DFT results

Task: estimate the r2SCAN+rVV10 result for a surface N atom (bonded to 3 Si; 2.0 Å below the adsorbate-free surface's top heavy atom) beside reacted GaMe3 (split into CH3Ga (on N) and 2 × CH3 (on Si)) on clean β-Si₃N₄(101̄0) surface (coverage = 0.76/nm2) (remark: other products may be lower).
Answer: shortest N-Si bond distance 1.73 Å and longest N–Si bond 1.74 Å